aqueous cleavage of the Si-O bond of SiF-O at a corner of the cage Si4O6, whose other corners bear H (a cluster model of SiO2) by HF, extra explicit waters: 3, etchant: 1 M, mechanism: associative by ωB97M-V/SMD//B3LYP-D4 (remark: this method missed its lab check) => gas-phase electronic part of the Gibbs energy barrier at 25 °C 10.1 kJ/mol, continuum solvation part of the Gibbs energy barrier at 25 °C -20.7 kJ/mol, zero-point part of the Gibbs energy barrier at 25 °C -0.4 kJ/mol, thermal enthalpy part of the Gibbs energy barrier at 25 °C 2.8 kJ/mol, entropic (-TΔS) part of the Gibbs energy barrier at 25 °C 45.9 kJ/mol
aqueous cleavage of the B-N bond of B(OH)2-NHBH2 (a cluster model of boron nitride) by water (helped by H3PO4), extra explicit waters: 3, etchant: 1 M, mechanism: associative by ωB97M-V/SMD//B3LYP-D4 (remark: this method missed its lab check) => gas-phase electronic part of the Gibbs energy barrier at 25 °C -8.0 kJ/mol, continuum solvation part of the Gibbs energy barrier at 25 °C 52.9 kJ/mol, zero-point part of the Gibbs energy barrier at 25 °C -13.8 kJ/mol, thermal enthalpy part of the Gibbs energy barrier at 25 °C -2.2 kJ/mol, entropic (-TΔS) part of the Gibbs energy barrier at 25 °C 56.3 kJ/mol